{"formula": "α-cristobalite SiO2(101) with 4.9 single silanols per nm²", "case": "band of the antisymmetric deformation of CH3 bonded to C (2 modes per cell) at the reacting site after the step O-H* + Ru(EtCp)(dmpd) → O-Ru(EtCp)* + Hdmpd (dmpd = 2,4-dimethylpentadienyl), 1.6 nm² cell", "xc": "DFT (PBEsol)", "remark": "such values missed their lab check in r2SCAN+rVV10; the product may have lower forms", "intensity-weighted ⟨ν̃_harm⟩ [cm-1]": 1425}
{"formula": "hydroxylated monoclinic HfO2(-111), with 2.3 terminal OH and 2.3 bridging OH per nm²", "case": "gain peak (mostly the O-C stretch of C bonded to Mo and O; the higher in wavenumber of 2 such) in the infrared difference spectrum (after less before, reacting groups only, field normal to the surface, 20 cm-1 line width) of the step Mo(CO)6 → Mo(CO)5* + CO, 1.3 nm² cell", "xc": "r2SCAN+rVV10", "remark": "such values missed their lab check in r2SCAN+rVV10; the product may have lower forms", "vibrational frequency in the harmonic approximation [cm-1]": 1928}
{"formula": "bare Si(001)-2×1", "case": "band of the antisymmetric Ge-H stretch of GeH3 bonded to Si (2 modes per cell) at the reacting site after the step GeH4(g) → GeH3* + H* (at the two atoms of one dimer (bare Si and bare Si)), 2.4 nm² supercell", "xc": "r2SCAN+rVV10", "remark": "the product may have lower forms", "intensity-weighted ⟨ν̃_harm⟩ [cm-1]": 2139, "0→1 transition wavenumber (Morse oscillator estimate) [cm-1]": 2062, "harmonic frequency ω of the deuterated analog (D for H) [cm-1]": 1525}
{"formula": "β-phase Si3N4 (0001) surface with areal densities of 6.0 NH2/nm² and 6.0 NH/nm²", "case": "band of the wag of NH2 bonded to two Si (one mode per cell) at the reacting site after the step N-H* + MoF6 → N-MoF5* + HF, 1.5 nm² supercell", "xc": "DFT (PBEsol)", "remark": "such values missed their lab check in r2SCAN+rVV10; the product may have lower forms", "vibrational frequency in the harmonic approximation [cm-1]": 1255}